Calculated properties

[r2SCAN+D3(BJ)] Bi₂Sc₂Sb₂Te₉ (#8), freestanding sheet, 1 ML: formation energy per atom = -0.55 eV/atom
[DFT-HSE06] Fe6Co4PdNi (P4mm), Mn substituting for Co (next to 5 Co and 8 Fe), 25% Mn: density of states N(E) averaged over approximately EF ± 0.4 eV = 0.327 states/eV per atom, spin polarization near the Fermi level = -32.19 %, net spin magnetization integrated over the cell = 29.53 μ_B, max. atomic spin moment ms = 3.876 μ_B
[r2SCAN+D3(BJ)] AgBC₄N₄ (#215), aluminum on the nitrogen site, 1 in every 16 substituted (remark: doubtful: it includes the strain energy of another functional's geometry): substitution energy = 3.98 eV
[HISS] RuRh4Pt7 (P-3m1): density of states N(E) averaged over approximately EF ± 0.4 eV = 1.003 states/eV per atom
[DFT-PBEsol] W₂Nb₅Ta (#139), (100) face, 9.1 Å thick: density of states N(E) averaged over approximately EF ± 0.2 eV = 1.009 states/eV per atom
[DFT (LDA)] Ag4CuS2 (R-3m), (0001) surface, 14.2 Å film (remark: doubtful: it includes the strain energy of another functional's geometry): surface formation energy = 0.28 J m-2
[DFT (LDA)] GaBiSe₃ (#11), (010) face, 11.7 Å thick: electron affinity (EA) = 4.27 eV
[PET-MAD-S 1.6 (machine-learned potential)] TaTi₃C₂As₂ (#156), nitrogen on the carbon site (next to 6 Ti), 1 in every 8 substituted: substitution energy = -1.42 eV
[DFT-HSE06] HfZn₂O₄ (#55): computed maximum gap around the Fermi energy = 4.435 eV, computed energy gap between occupied and unoccupied states = 4.435 eV
[DFT-PBEsol] MnSc₆As₂, thin (101̄0)-oriented layer, with a thickness of about 12 Å, orientation given in the ordered crystal's own axes: lattice constant a = 3.823 Å, unit-cell edge length b = 7.212 Å, avg. NN distance rNN = 2.689 Å, thickness d from the bottommost to the topmost atom = 10.82 Å
[DFT-HSE06] La₄PoTe₃ (#221), neutral lanthanum monovacancy (next to 2 Po and 4 Te), 32-atom supercell: density of states N(E) averaged over approximately EF ± 0.4 eV = 0.527 states/eV per atom
[PET-OMAD-S (machine-learned potential)] Au₆Sr₂Ge₃ (#157), neutral gold monovacancy (3-fold site), 33-atom cell, chemical potentials of the pure elements (remark: doubtful: a label or description may not fit the structure that was computed): defect formation enthalpy ΔHf = 1.17 eV
[HSEsol] alpha-V2O5 (Pmmn), Re substituting for V, 1 in 8: computed energy gap between occupied and unoccupied states = 1.344 eV, net spin magnetization integrated over the cell = 2 μ_B, max. atomic spin moment ms = 0.734 μ_B
[DFT (LDA)] Zr₅Te₄ (#87), indium on the zirconium site (12-fold site), 1 in every 15 substituted: density of states N(E) averaged over approximately EF ± 0.4 eV = 0.592 states/eV per atom
[DFT-PBEsol] Zr4CoAg (P4/mcc): formation energy per atom = -0.18 eV/atom
[DFT-r2SCAN] RbNiBr3 (P63/mmc), neutral Ni vacancy, 30-atom cell (remark: not the ground state): average outward movement of the atoms coordinating the defect site = 0.184 Å, maximum atomic displacement in the host lattice = 0.241 Å
[PET-OMat-S (machine-learned potential)] Au₄Ti (#87): V/N = 17.3 Å³/atom
[DFT-HSE06] GaZnZr₄C₂ (#187), (112̄0) face, 4.9 Å thick: computed energy gap = 0.00 eV
[optB86b-vdW] AlCo₂Si₂ (#164), iron on the cobalt site, 1 in every 18 substituted (remark: doubtful: it includes the strain energy of another functional's geometry): substitution energy = 0.46 eV
[DFT-PBEsol] Ru5Rh (R32), (10-10) surface, 4.0 Å film: WF = 4.55 eV
[DFT-r2SCAN] CrIr3 (Pmmn), (001) surface, 9.3 Å film: avg. NN distance rNN = 2.595 Å, slab thickness d between the centres of the outermost atoms = 7.538 Å, smallest interatomic separation = 2.561 Å
[DFT-r2SCAN] ferroelectric NbLiO₃ (#161), arsenic on the oxygen site, 1 in every 24 substituted: lattice constant a = 5.220 Å, unit cell dimension c = 14.03 Å, relative change in volume per atom = 4.676 %
[DFT-PBEsol] Al₃CuNiPt (#156), neutral platinum monovacancy, 36-atom cell, chemical potentials of the pure elements: defect formation enthalpy ΔHf = 2.29 eV
[DFT-r2SCAN] NiMg₂O₄ (#74), cobalt on the nickel site, 1 in every 8 substituted: net spin magnetization integrated over the cell = 3 μ_B, max. atomic spin moment ms = 2.234 μ_B